Compound, Case, Theory, Remark, 0/-1 CTL referenced to the 4H-SiC VBM [eV], "0/-1 charge-transition level with respect to the 4H-SiC CBM, positive below it [eV]", "Et − Ev (0/-1), a-SiO₂ [eV]", "EC − Et (0/-1, a-SiO₂) [eV]", 0/-2 CTL referenced to the 4H-SiC VBM [eV], "0/-2 charge-transition level with respect to the 4H-SiC CBM, positive below it [eV]"
O_i near the SiO₂/4H-SiC interface on the polar c-plane faces, "0.7 Å into the amorphous SiO2 from interface 1, the Si face, (0001), of 4H-SiC against SiO2, bonded to 1 C + 1 Si at charge +2, bonded to 1 Si at charge -2", HSE06 hybrid DFT, one site in one model; one charge is only metastable; this method missed its lab check, 3.93, -0.79, 6.14, 1.33, 3.60, -0.47